sX-LDA gives In2Sb4Te9 (Cm) a theoretical band gap of 0.3 eV.

r2SCAN gives In2CrAlO6 (R3) an elastic constant C33 of 253.5 GPa, an elastic constant C44 of 101.7 GPa, a largest spin moment on one atom of 2.567 μB, an orbital moment of the most magnetic element of -0.024 μB, a Poisson's ratio (Hill average) of 0.280 and a longitudinal speed of sound in a polycrystal of 7.194 km/s.

r²SCAN+SOC gives Ba2O (P4/nmm) a density of states within about 0.2 eV of the Fermi level of 0.588 states/eV per atom.

LDA gives a neutral Si-on-Zn antisite in CaAgZnSi2 (I-4m2) (25-atom cell) a density of states within about 0.4 eV of the Fermi level of 0.227 states/eV per atom.